{"compound": "CrTaN2", "space_group": "P4/mmm, #123", "system": "(001)-plane biaxial strain: +4.5%", "method": "DFT (LDA)", "magnetic moment [μB per atom]": 0.6}
{"compound": "FeAlBi2O6", "space_group": "R3, #146", "system": "uniaxial [0001] strain of +3%", "method": "DFT-PBEsol", "remark": "not the ground state", "magnetic moment [μB per atom]": 0.5}
{"compound": "Gd2SiMoO8", "space_group": "I-4, #82", "method": "DFT-r2SCAN", "magnetic moment [μB per atom]": 1.2}
{"compound": "NdAgO2", "space_group": "I41/amd, #141", "method": "PBEsol+U", "magnetic moment [μB per atom]": 0.7}
{"compound": "CrCd2Ge2", "space_group": "Imm2, #44", "method": "DFT-PBE", "magnetic moment [μB per atom]": 0.7}
{"compound": "FeBi2ScO6", "space_group": "R3, #146", "system": "uniaxial [0001] strain of +0.75%", "method": "DFT-PBEsol", "remark": "not the ground state", "magnetic moment [μB per atom]": 0.5}
{"compound": "NbCrO4", "space_group": "Cmmm, #65", "method": "DFT-PBEsol", "magnetic moment [μB per atom]": 0.5}
{"compound": "hexagonal FeTe", "method": "DFT-PBEsol", "magnetic moment [μB per atom]": 0.7}
{"compound": "CuMgCl4", "system": "free-standing 2D crystal", "method": "PBE+D3", "magnetic moment [μB per atom]": 0.2}
{"compound": "Fe2BiScO6", "space_group": "P4/mmm, #123", "method": "DFT-PBE", "magnetic moment [μB per atom]": 0.5}
{"compound": "CoCrSi6As6", "space_group": "P21, #4", "method": "DFT-PBE", "magnetic moment [μB per atom]": 0.2}
{"compound": "MnSbO3", "space_group": "R3m, #160", "system": "(0001)-plane biaxial strain: -2%", "method": "revTPSS", "magnetic moment [μB per atom]": 0.8}
{"compound": "VTiSr2O6", "space_group": "P4/mmm, #123", "system": "(100)-plane biaxial strain: -0.8%", "method": "DFT-PBE", "magnetic moment [μB per atom]": 0.1}
{"compound": "L12 FeNi3", "space_group": "Pm-3m, #221", "observed": "saturation moment per atom = 1.2 μB (Cu3Au type, 0 K, ordered state)", "method": "BLYP", "magnetic moment [μB per atom]": 1.2}
{"compound": "MnPbO2", "space_group": "R-3m, #166", "method": "DFT-PBE", "magnetic moment [μB per atom]": 1.0}
{"compound": "Ca2VNbO6", "space_group": "P4/mmm", "method": "DFT-PBE", "magnetic moment [μB per atom]": 0.2}
{"compound": "perovskite-type Mn4C", "space_group": "Pm-3m, #221", "system": "(111) biaxial strain, ε∥ = -3%, ε⊥ = 0", "method": "DFT-PBE", "remark": "doubtful", "magnetic moment [μB per atom]": 0.1}
{"compound": "Ti2CdEuO6", "space_group": "Fm-3m, #225", "system": "at 12 gigapascals", "method": "DFT-r2SCAN", "magnetic moment [μB per atom]": 0.7}
{"compound": "GdCo3B2", "space_group": "P6/mmm", "system": "+3% uniaxial strain along [0001], other dimensions held", "observed": "unstrained GdCo3B2 (P6/mmm): saturation moment per atom = 1.08 μB", "method": "DFT-PBEsol", "magnetic moment [μB per atom]": 1.2}
{"compound": "CuCr2O4", "space_group": "Fd-3m", "observed": "CuCr2O4 (spinel): saturation moment per atom = 0.103 μB", "method": "WC", "magnetic moment [μB per atom]": 0.7}
{"compound": "Eu4LiSb2", "space_group": "I-42d, #122", "method": "PBE+U", "magnetic moment [μB per atom]": 4.1}
{"compound": "Ni3O4", "space_group": "Fd-3m, #227", "system": "at 8 gigapascals", "method": "rev-vdW-DF2", "magnetic moment [μB per atom]": 0.0}
{"compound": "Gd4Ir9Ge5", "space_group": "R-3m", "method": "PBE+U", "magnetic moment [μB per atom]": 1.6}
{"compound": "CrSBr", "system": "free-standing 2D crystal, in-plane uniaxial ε = -2.4%, ⊥ shortest lattice translation", "method": "DFT-HSE06", "magnetic moment [μB per atom]": 1.0}
{"compound": "FeMgClBr3", "system": "free-standing 2D crystal, in-plane uniaxial ε = +4%, ⊥ shortest lattice translation", "method": "HSEsol", "magnetic moment [μB per atom]": 0.7}
{"compound": "TiZnNd2O6", "space_group": "P4/mmm, #123", "system": "at 15 gigapascals", "method": "DFT-HSE06", "magnetic moment [μB per atom]": 0.6}
{"compound": "VMoS3Se", "space_group": "P3m1, #156", "system": "(0001) biaxial strain, ε∥ = -3.6%, ε⊥ = 0", "method": "DFT (LDA)", "magnetic moment [μB per atom]": 0.0}
{"compound": "VBiS4", "space_group": "P2/m, #10", "method": "DFT (LDA)", "magnetic moment [μB per atom]": 0.0}
{"compound": "PtCo3Fe4", "space_group": "Cmmm, #65", "system": "+2% [010] uniaxial strain, lateral dimensions fixed", "method": "DFT-PBE", "magnetic moment [μB per atom]": 2.1}
{"compound": "CuNiCo", "space_group": "P3m1, #156", "method": "DFT-PBEsol", "magnetic moment [μB per atom]": 0.7}
{"compound": "FeCuNa4F8", "space_group": "I4/mcm, #140", "method": "DFT-r2SCAN", "magnetic moment [μB per atom]": 0.4}
{"compound": "Al2TiYO6", "space_group": "I-42m, #121", "system": "cell parameters taken from YLuAl2O6", "method": "PBEsol0", "magnetic moment [μB per atom]": 0.1}